Calculated properties

| crystal | symmetry | case | theory | remark | result |
|---|---|---|---|---|---|
| amorphous In-Ga-Zn-O (In:Ga:Zn = 2:3:1) | - | O atom (neighbours Ga at 1.96 Å (which has 4 O), In at 2.22 Å (5 O), In at 2.27 Å (5 O), In at 2.30 Å (6 O); 2.42 Å from the defect) at an O vacancy (charge +2; the missing O was bonded to 4 In; nearest metals In at 2.2 Å, In at 2.4 Å, In at 2.6 Å, Ga at 2.7 Å and In at 2.8 Å) | r2SCAN ΔSCF | not checked against measurements; a learned potential made the glass; without the cell's charged background, about 0.2 eV higher per unit of positive charge | O 1s core-level shift (CLS) from the mean O binding energy in the pristine film 0.62 eV |
| bare W(110) | - | C atom (bonded to H and 2 C, and to W of the surface; C-C 1.50 to 1.52 Å, C-surface W 2.24 Å; one of 2 alike) of intact adsorbed RuCp2, coverage 0.88 per nm² | r2SCAN on r2SCAN+rVV10 geometries | partly dissociated, with a bond stretched by over 18% | ground-state Bader charge of C -0.29 e; Q_Bader of C (final state, incl. core-hole charge) -1.15 e; ΔN_Bader of the adsorbate (core-hole state minus ground state, overestimates charge transfer) 0.89; spread of the C 1s initial-state shifts across like atoms (highest minus lowest) 0.05 eV |
| Nb on Mo's site beside P on S's site in free-standing monolayer 2H-MoS2 | - | - | HSE | such sites, shapes and spins missed their lab check | nearest-neighbor P–Mo distance in charge state 0 2.35 Å; Bader charge of the P atom in charge state 0 -0.46 e; net magnetic moment from spin at q = -1 1 μ_B; nearest-neighbor Nb–S distance in charge state -1 2.44 Å; Bader charge of the Nb atom in charge state -1 1.65 e; nearest-neighbor P–Mo distance in charge state -1 2.38 Å |
| tetragonal germanium(IV) oxide | - | N at the O position next to a H interstitial, charge +1, Cs symmetry, local vibrational mode: the 2nd highest of 3, a bend or wag of H across its bond to O | r²SCAN | - | ω_harm 1279 cm^-1; wavenumber ν̃ in the harmonic approximation for ²H on the defect's H site 929 cm^-1; harmonic vibrational frequency with ¹⁸O substituted for ¹⁶O at an O site 0.99 Å from the defect H atom 1277 cm^-1 |
| a bilayer of ZrSSe (Se-Zr-S from the bottom) on SnS2 midway between AbC AbC and AbC BcA stacking | - | sites lettered from the bottom, anions in capitals, strained to a common lattice | DFT-LDA | not checked against measurements | total energy referenced to the AbC AbC stacking order 34.15 meV per unit cell; vdW gap d_vdW (atomic plane to atomic plane) 2.943 Å; electrostatic potential difference (vacuum above minus vacuum below) 73.3 mV |
| initially bare Ir(100), after adsorbing 27.2 O per nm² | - | removal of one surface atom as IrO2(g), 1.18 nm² cell | r2SCAN+rVV10 | not checked against measurements; a rebuilt layer, which a real surface needn't reach; an upper bound | E_removal (easiest site found, any ligands from the surface) 5.89 eV |
| Ru(0001), with a quarter layer of O in hcp hollows (2×2) | - | surface Ru atom (bonded to O and 9 Ru, and to Ti of the adsorbate; 1.2 Å below the adsorbate-free surface's top heavy atom) beside intact adsorbed TiBr4, coverage 0.99 per nm² | PBEsol ΔSCF on r2SCAN+rVV10 geometries | its lab check passed, but had no case like this; partly dissociated, with a bond stretched by over 18%; at best metastable, as a reacted form is lower; a bond of the surface opens | Ru 3d5/2 core-level binding energy (CLBE, Fermi-level reference, aligned to one measured peak) 279.84 eV; ruthenium 3d5/2 core-electron binding energy shift (ΔCEBE) from the same level in the substrate -0.15 eV |
| the reaction SiH3Cl* → SiH2Cl* + H* on Si-terminated NiSi2(111) precovered with 9.5 Cl per nm² | - | 1.15 nm² cell | harmonic transition-state theory on optB88-vdW//rev-vdW-DF2 | the same calculation in rev-vdW-DF2 missed its lab check on clean surfaces' barriers; the surface itself rearranges; the layer rearranges into a higher form than its reference, and a lower one may exist | log₁₀ of the forward rate constant kf (s⁻¹) at 200 °C -8.4; log₁₀ of the forward rate constant kf (s⁻¹) at 300 °C -5.0; log₁₀ of the forward rate constant kf (s⁻¹) at 400 °C -2.6; log10 of the reverse rate constant in s⁻¹ at 300 °C, per site at unit coverages 3.6; log10 of the reactive uptake coefficient at 300 °C, excluding site blocking by the layer -16.9 |
| hydroxylated monoclinic HfO2(-111) with terminal and bridging OH densities of 2.3 and 2.3 nm⁻² respectively | - | band of the symmetric Mo-F stretch of F bonded to Mo (one mode per cell) at the reacting site after the step O-H* + MoF6 → O-MoF5* + HF, 1.3 nm² cell | rev-vdW-DF2 | such values missed their lab check in r2SCAN+rVV10; other bonds also changed, which the equation doesn't show; the product may have lower forms | harmonic vibrational wavenumber ν̃ 676 cm^-1 |
| bond scission in Al(C2H5)3* to give Al(C2H5)2* and C2H5* on the CoAl(110) slab terminated by Al and Co and precovered with cobalt at 17.6 atoms/nm² | - | 0.91 nm² cell | harmonic transition-state theory on RPBE//rev-vdW-DF2 | may include the slab's own magnetism; an adsorbed state may be short-lived; it may split as it lands; the barrier may be far too high, as the path may not begin at the reactant's lowest pose; the barrier may be far too high, as the top wasn't joined to the reactant; the barrier may be too low, as DFT didn't follow the whole path; no saddle, as the path falls straight to the products; may be too fast, as any rise to the separated fragments isn't counted | log₁₀ of the forward rate constant kf (s⁻¹) at 200 °C -4.1; log₁₀ of the forward rate constant kf (s⁻¹) at 300 °C -1.4; log₁₀ of the forward rate constant kf (s⁻¹) at 400 °C 0.4 |
| amorphous In-Ga-Zn oxide (In:Ga:Zn = 1:4:1) | - | Ga atom (bonded to 5 O; 2.83 Å from the defect) at interstitial H (charge -1; as a hydroxyl; nearest metals Zn at 2.4 Å, Ga at 2.4 Å, Ga at 2.4 Å, Ga at 2.5 Å and Ga at 2.7 Å) | HSE06 on r2SCAN geometries | such values missed their lab check; a learned potential made the glass; metals trap two of the electrons, and in HSE06 such forms are almost never as stable as charge +1; includes a lasting rearrangement of the glass | gallium-71 quadrupolar coupling C_Q 12.5 MHz |
| Pca2_1 ZrO2 (001) slab in vacuum (6 cation layers) | - | polar axis c, 1×2 cell, with 2 × (OH⁻ added on the positive face and H⁺ added on the negative face), doped with 2 Sm for Zr and 1 O vacancy per 53 Å² cell, dopants in the outermost cation layer at the polarization's positive face | one-shot HSE06 on r2SCAN+rVV10 orbitals and geometries | not checked against measurements; includes a lasting rearrangement of the host | solution energy of Sm taking up bixbyite Sm2O3 and giving off monoclinic ZrO2 -0.406 eV per Sm |
| CpMo(CO)2(allyl)/O3 thermal ALD process for Mo on Mo(321) | - | doses: 10 Pa for 2 s then 100 Pa for 10 s, with 5 s purges | a mean-field microkinetic model on rev-vdW-DF2 (worse than guessing on published processes) | this model missed its lab check; the growth of metal is probably false, as such processes give oxides; every site acts as a step edge in the model; the precursor already loosens a ligand as it lands; the model has no sink for the precursor's carbon, so any that stays limits growth; saturation is unsure, as dense layers rebuild the surface; by-products leave only because the model's crowding weakens their binding; self-limited growth, with solid MoO2 favoured | net GPC (Mo, 200 °C) 2.5 atoms/nm² |
| Mn at the coherent interface of Cu(111) with two sheets of h-BN | - | most stable interstitial site that displaces no host atom, one solute atom per 0.66 nm², matched at 1:1 surface cells, rotated by 0°, BN strained by 0.7% and 0.7% | r2SCAN+rVV10 | not checked against measurements; an idealized interface, with no sites tried inside the BN | solute segregation energy, referenced to a substitutional site in bulk Cu (negative values favour segregation) 1.43 eV |
| the aqueous cleavage of the Si-O bond of Si(OH)F2-OSiH3 (a cluster model of SiO2) by H3PO4 | - | 1 further explicit water, etchant at 1 mol/L, associative path | LC-ωPBE-D3(BJ)/SMD//B3LYP-D4 | this method missed its lab check; the change with temperature is unreliable | per-bond log10 TST rate (rate in s⁻¹) for 1 M etchant at T = 80 °C 3.3; per-bond log10 TST rate (rate in s⁻¹) for 1 M etchant at T = 160 °C 3.3 |
| 2-atom aluminum cluster supported on monolayer HfS2 in the 1T phase | - | lowest form found, unreacted with the surface | GGA-PBEsol | the same calculation in r2SCAN+rVV10 missed its lab check | cluster binding energy per atom vs. separated adatoms on the surface (positive = bound) -0.08 eV; energy required to detach a single atom from the cluster onto the bare surface as an isolated adatom -0.15 eV; energy per atom relative to the bulk metal 1.03 eV; cohesive energy per atom of the adsorbed cluster, including its bonding to the surface, vs. free atoms (positive = bound) 2.78 eV |
| O_i near the SiO2/4H-SiC(11-20) interface | - | 0.6 Å into the amorphous SiO2 from interface 1, bonded to 2 Si at charge +2, bonded to 2 Si at charge -2 | HSE | one site in one model; the defect moves or rebonds away from this site | integrated spin density in charge state +2 0.00 μ_B; minimum bond length at the O atom (O–Si bond), charge state +2 1.622 Å; q_IAO(O), charge state +2 -0.88 e |
| amorphous ternary oxide containing indium and gallium in a mole ratio of 2 to 1 | - | In atom (bonded to 5 O; 3.33 Å from the defect) at an O vacancy holding one H (charge +1; as H on metal; the missing O was bonded to 2 In and 1 Ga; nearest metals Ga at 1.9 Å, In at 2.1 Å, In at 2.7 Å, In at 3.3 Å and In at 3.5 Å) | r²SCAN | such values missed their lab check, which had only other elements; a learned potential made the glass | indium-115 quadrupolar coupling C_Q 143 MHz; quadrupole asymmetry parameter η 0.85 |
| Al5W | P6322 | interstitial N next to a vacancy of W | r²SCAN | not checked against measurements | formation energy relative to the most stable N site in the extreme Al-rich limit, where a native defect has zero formation energy 0.96 eV; formation energy relative to the most stable N site in the extreme W-rich limit, where a native defect has zero formation energy 3.62 eV; ΔEf relative to the most stable N site (midpoint chemical potentials) 2.29 eV |
| dissociation of adsorbed RhCl(PF3)2 into adsorbed Rh(PF3)2 and Cl on Cl-precovered Rh(211) (5.6 Cl atoms per nm²) | - | 1.78 nm² cell | rev-vdW-DF2 | this method missed its lab check on clean surfaces' barriers; the saddle has no imaginary mode on a rigid slab | saddle-point energy with respect to the gaseous reactant -2.63 eV |
| Cl adlayer on the Al-terminated Ni2Al3(10-11) surface | - | 1.21 nm² cell | RPBE//rev-vdW-DF2 | not checked against measurements | adlayer formation energy per adsorbate at 0.8/nm², with gas-phase Cl2 as the reference state -2.69 eV; adlayer formation energy per adsorbate at 4.1/nm², with gas-phase Cl2 as the reference state -2.49 eV; adlayer formation energy per adsorbate at 5.8/nm², with gas-phase Cl2 as the reference state -2.30 eV; adlayer formation energy per adsorbate at 8.3/nm², with gas-phase Cl2 as the reference state -2.10 eV; adlayer formation energy per adsorbate at 9.9/nm², with gas-phase Cl2 as the reference state -1.95 eV; adlayer formation energy per adsorbate at 10.8/nm², with gas-phase Cl2 as the reference state -1.81 eV |
| ZB gallium monoarsenide | - | Ta interstitial, net spin 2 μB at charge +1 and 1 μB at charge 0 | DD-r2SCAN | such values missed their lab check | E_opt (vertical), electron photoionization to the conduction band from charge 0 0.28 eV; vertical luminescence energy for valence-band hole capture, initial defect charge 0 1.07 eV |
| elementary step *SiH2Cl2 → *SiH2Cl + *Cl on Si-terminated C54-TiSi2(111) in the presence of 1.7 preadsorbed C6H6 per nm² | - | 1.82 nm² cell | harmonic transition-state theory on RPBE//rev-vdW-DF2 | it may split as it lands; the saddle has no imaginary mode on a rigid slab; the reactant is unbound in this method, so this means little | log₁₀ of the forward rate constant kf (s⁻¹) at 200 °C 10.2; log₁₀ of the forward rate constant kf (s⁻¹) at 300 °C 10.6; log₁₀ of the forward rate constant kf (s⁻¹) at 400 °C 11.0 |
| reaction CHCHCHC* → CHCHC* + CH* on Mo/Si-terminated tetragonal MoSi2(110) | - | - | optB88-vdW//rev-vdW-DF2 | not checked against measurements | reaction energy with each species adsorbed separately -0.83 eV |
| bare CoSi2(111), ending in a Si-Co-Si trilayer | - | ordered monolayer of the phosphonic acid C12H27O3P (R-PO(OH)2 → RPO3H* + ½ H2, R = dodecyl), 3.28 molecules per nm², 2 per cell | BEEF-vdW on rev-vdW-DF2 geometries | not checked against measurements | grafting energy per molecule from the vapour onto the ungrafted surface (favourable when negative) -2.45 eV; bare-surface work function Φ0 5.37 eV |
| clean (10-10)-oriented AlN surface | - | As atom (bonded to 3 H, and to Al of the surface) of intact adsorbed AsH3, coverage 1.08 per nm² | r2SCAN ΔSCF on r2SCAN+rVV10 geometries | its lab check passed, but had no case like this; its calibration, in a metal, may not carry over; at best metastable, as a reacted form is lower | As 3d5/2 binding energy (referenced to the vacuum level of the adsorbate-free surface, calibrated to one measured line) 48.48 eV |
| amorphous In-Ga-Zn-O (In:Ga:Zn = 1:2:1) | - | Zn atom (bonded to 5 O at 2.02 to 2.20 Å), defect-free, quenched sample 6 | r2SCAN with semicore states | such values missed their lab check; a learned potential made the glass; the sign means little, as η is near 1 | zinc-67 quadrupolar coupling C_Q 8.7 MHz |
| one Bi atom on free-standing monolayer 1H-MoTe2 with O in place of one Te of the upper face | - | where it lands from below | r2SCAN+rVV10 | - | Bader charge on the Bi atom 0.08 e; Hirshfeld spin moment of Bi 2.38 μ_B; total spin moment M_tot 3 μ_B; minimum Bi–Te separation 3.58 Å |
| Sn at the coincidence interface of Ru(0001) with Ti(0001) | - | one solute atom per 1.01 nm², matched at 16:13 surface cells, rotated by 13.9°, Ti strained by 2.2% and 2.2% | r²SCAN | not checked against measurements; an idealized interface, with no sites tried inside the Ti; the conductor would break within itself first | E(solute on Ti fracture surface) − E(substitutional solute in bulk Ru) -1.63 eV |
| titanium | P6_3/mmc, No. 194 | Ir dissolved | optB86b-vdW on r2SCAN geometries | the same calculation in r2SCAN missed its lab check on differences between solutes; this route is in doubt | activation energy for vacancy-mediated diffusion at equilibrium, referenced to the most stable site 2.78 eV |
| Os2Al3 | I4/mmm, No. 139 | self-supporting film (orientation (101), thickness 3.09 nm), 51 atomic layers, both faces Al-terminated and cut 0.59 Å above the next Al layer | PBEsol on rescaled r2SCAN geometries | not checked against measurements | energy per atom relative to the bulk crystal at 0 K (excess atoms referenced to Al metal) 0.104 eV/atom; excess energy per unit nominal surface area at 0 K with metallic aluminum as the reference for surplus atoms 1.89 J/m² |
| amorphous ternary oxide containing gallium and zinc in a mole ratio of 5 to 1 | - | Ga atom (with a share of the trapped electrons; neighbours O at 1.89, 1.94 and 1.95 Å; nearest metal Ga at 2.49 Å; 2.39 Å from the defect) at interstitial H (charge -1; as a hydroxyl; nearest metals Ga at 2.4 Å, Ga at 2.5 Å, Ga at 2.6 Å, Ga at 2.6 Å and Ga at 2.9 Å) | r²SCAN | such values missed their lab check; a learned potential made the glass; metals trap two of the electrons; includes a lasting rearrangement of the glass | gallium-71 quadrupolar coupling C_Q -28.3 MHz; quadrupole asymmetry parameter η 0.26 |